Calculated properties

Crystal  Case  Method  Remark  Oxygen-17 quadrupolar coupling C_Q [MHz]
amorphous InGaZnO4  O atom (bonded to 1 In, 1 Ga and 2 Zn; 3.27 Å from the defect) at an O vacancy holding one H (charge -1; as H on metal; the missing O was bonded to 1 In, 1 Ga and 2 Zn; nearest metals Zn at 1.9 Å, Zn at 2.1 Å, In at 2.7 Å, Ga at 2.7 Å and Zn at 3.1 Å)  LAK on r2SCAN geometries  such values missed their lab check; a learned potential made the glass; metals trap two of the electrons, and in HSE06 such forms are almost never as stable as charge +1  2.05